h-BN (P63/mmc), Be on B's site next to C on N's site, at the measured lattice, charge +1, spin 1/2, about Cs symmetry, nucleus: B with 2 N at 1.43 to 1.44 Å and 1 C at 1.53 Å, 2.94 Å from the atom with the most spin, mean of 2 alike | r2SCAN on HSE06 geometries (remark: in a test radical the isotropic part was over 25% off the all-electron value) | isotropic ¹¹B hyperfine coupling a 11.7 MHz | axial ¹¹B hyperfine coupling b (A∥ = a + 2b) -1.77 MHz
wurtzite AlN (P63mc), B on Al's site next to interstitial N, charge +1, spin 1, about Cs symmetry, nucleus: B with 4 N at 1.61 to 1.63 Å, part of the defect, 1.62 Å from the atom with the most spin | DD-PBE0 on HSE06 geometries (remark: the ground state is unsure) | isotropic ¹¹B hyperfine coupling a 12.8 MHz | axial ¹¹B hyperfine coupling b (A∥ = a + 2b) 4.98 MHz | quadrupole coupling eQVzz/h of ¹¹B 1.22 MHz | net spin on the atom (in its Voronoi cell) 0.053 electrons